DFT results

DFT (r2SCAN) predicts that an In atom (bonded to 6 O; 3.71 Å from the defect) at interstitial H (charge -1; as H on metal; nearest metals Zn at 1.7 Å, In at 1.9 Å, In at 2.7 Å, In at 3.3 Å and Ga at 3.3 Å) in amorphous In-Ga-Zn oxide (In:Ga:Zn = 5:1:3) (remark: not checked against measurements; a learned potential made the glass; usually not the lowest form at this charge; without the cell's charged background, about 0.2 eV higher per unit of positive charge; with the core hole its sign may differ) has an In 1s XPS binding energy shift (initial-state approximation) referenced to the mean of all In sites in the defect-free film of 0.22 eV and an In 1s BE shift (initial state only, same atom, defective minus pristine) of -0.23 eV.